| formula | symmetry | system | functional | electronic DOS in a window of about ±0.2 eV centered on the Fermi energy [states/eV per atom] |
|---|---|---|---|---|
| V₄AlB₅ | Amm2 | 4.5 GPa | OFR2 | 0.459 |